DFT results

Compound	Space group	System	Theory	Remark	Result
Si-I	-	Ge-vacancy complex (Ge_Si–V_Si), spin magnetic moments of 1 and 0 μB in charge states +1 and 0, respectively	HSE06 + one-dimensional multiphonon theory	the spin is unsure; a lower electronic state was found; near or past the s-wave limit, so it only shows fast capture; such values missed their lab check badly, and real capture can be far faster	direct NMP hole capture cross section, 300 K, charge state 0 2.6e-14 cm²; direct NMP hole capture cross section, 150 K, charge state 0 2e-14 cm²; direct NMP hole capture cross section, 450 K, charge state 0 2.4e-14 cm²; hole capture coefficient C_p at 300 K by direct multiphonon capture, initial charge state 0 4.1e-07 cm³/s; local Arrhenius activation energy of the cross-section for capturing a hole at charge 0, near 300 K 0.00 eV
wurtzite GaN	P63mc	Mn on Ga's site next to a vacancy of Ga, net spin 5 μB at charge 0 and 4 μB at charge -1	HSE06 + one-dimensional multiphonon theory	the spin is unsure; the carrier moves to other atoms on the way, and a lower barrier may exist; the carrier changes its orbital on the way; other routes probably dominate; such values missed their lab check badly, and real capture can be far faster	direct NMP hole capture cross section, 300 K, charge state -1 3.1e-19 cm²; direct NMP hole capture cross section, 150 K, charge state -1 2.9e-19 cm²; direct NMP hole capture cross section, 450 K, charge state -1 5.7e-19 cm²; hole capture coefficient C_p at 300 K by direct multiphonon capture, initial charge state -1 3.2e-12 cm³/s; local Arrhenius activation energy of the cross-section for capturing a hole at charge -1, near 300 K 0.02 eV
m-HfO2	-	substitutional Pd impurity at the Hf site (Pd_Hf), spin magnetic moments of 0 and 1 μB in charge states 0 and -1, respectively	r2SCAN + one-dimensional multiphonon theory with HSE06 coupling	the host also self-traps holes; other routes probably dominate; depends on where the coupling is taken; such values missed their lab check badly, and real capture can be far faster	direct NMP hole capture cross section, 300 K, charge state -1 2.1e-18 cm²
beta-Si3N4	-	C–H defect pair (C_Si–H_i), total magnetization (μB): 1 for q = -2, 0 for q = -3, metastable minimum for q = -2	HSE06 + one-dimensional multiphonon theory	one charge is never the lowest (negative U); the carrier changes its orbital on the way; the repulsion is overstated; depends on where the coupling is taken; such values missed their lab check badly, and real capture can be far faster	σ_n(T = 300 K) for direct multiphonon capture of an electron at a defect of charge -2 2.3e-21 cm²; σ_n(T = 150 K) for direct multiphonon capture of an electron at a defect of charge -2 3.7e-23 cm²; σ_n(T = 450 K) for direct multiphonon capture of an electron at a defect of charge -2 1.7e-20 cm²; direct multiphonon electron capture coefficient at 300 K for the defect in charge state -2 3.2e-14 cm³/s; E_a of the electron capture cross section around 300 K, defect initially in charge state -2 0.14 eV
InGaZnO4	P2/m	H–O defect pair (H_i–O_i), ordered cation arrangement, net magnetization 1 μB (q = +2), 0 μB (q = +1), local-minimum rather than ground-state structure for q = +1	HISS + one-dimensional multiphonon theory with HSE06 coupling	the pair isn't bound at some charges; one vibration describes it poorly; such values missed their lab check badly, and real capture can be far faster	direct NMP hole capture cross section, 300 K, charge state +1 2.4e-20 cm²
bixbyite In2O3	-	substitutional Cr impurity at the In site (Cr_In), 6-fold O-coordinated In site, mean distance 2.19 Å, total magnetic moment 1 μB for q = +2 and 2 μB for q = +1	HSE06 + one-dimensional multiphonon theory	the host also self-traps holes; the repulsion is overstated; such values missed their lab check badly, and real capture can be far faster	direct NMP hole capture cross section, 300 K, charge state +1 4.7e-22 cm²; direct NMP hole capture cross section, 150 K, charge state +1 5.5e-24 cm²; direct NMP hole capture cross section, 450 K, charge state +1 3.9e-21 cm²; hole capture coefficient C_p at 300 K by direct multiphonon capture, initial charge state +1 2.5e-15 cm³/s; local Arrhenius activation energy of the cross-section for capturing a hole at charge +1, near 300 K 0.15 eV
4H-SiC	P63mc	Be on Si's site, on the hexagonal site of Si, net spin 2 μB at charge 0 and 1 μB at charge -1	DD-r2SCAN + one-dimensional multiphonon theory with HSE06 coupling	the spin is unsure; the carrier changes its orbital on the way; from an extrapolated curve; near or past the s-wave limit, so it only shows fast capture; such values missed their lab check badly, and real capture can be far faster	direct NMP hole capture cross section, 300 K, charge state -1 1.2e-12 cm²
α-Al2O3	R-3c	substitutional Se impurity at the O site (Se_O), net spin 1 μB at charge +3 and 0 μB at charge +2, in a metastable form at charge +3 and +2	r2SCAN + one-dimensional multiphonon theory with HSE06 coupling	one charge is never the lowest (negative U); one vibration describes it poorly; the repulsion is overstated; depends on where the coupling is taken; such values missed their lab check badly, and real capture can be far faster	direct NMP hole capture cross section, 300 K, charge state +2 3.3e-19 cm²
low quartz (SiO2)	-	Hf–H defect pair (Hf_Si–H_i), total magnetization (μB): 1 for q = 0, 0 for q = -1, metastable minimum for q = 0	HISS + one-dimensional multiphonon theory with HSE06 coupling	one charge is never the lowest (negative U); one vibration describes it poorly; other routes probably dominate; depends on where the coupling is taken; such values missed their lab check badly, and real capture can be far faster	direct NMP hole capture cross section, 300 K, charge state -1 3e-21 cm²
beta-Ga2O3	-	substitutional Ni impurity at the Ga site (Ni_Ga), 6-fold O-coordinated Ga site, mean distance 2.00 Å, total magnetic moment 1 μB for q = 0 and 2 μB for q = -1	HSE06 + one-dimensional multiphonon theory	a lower electronic state was found; depends on where the coupling is taken; such values missed their lab check badly, and real capture can be far faster	σ_n(T = 300 K) for direct multiphonon capture of an electron at a defect of charge 0 3.1e-19 cm²; σ_n(T = 150 K) for direct multiphonon capture of an electron at a defect of charge 0 1.4e-19 cm²; σ_n(T = 450 K) for direct multiphonon capture of an electron at a defect of charge 0 8.3e-19 cm²; direct multiphonon electron capture coefficient at 300 K for the defect in charge state 0 7e-12 cm³/s; E_a of the electron capture cross section around 300 K, defect initially in charge state 0 0.05 eV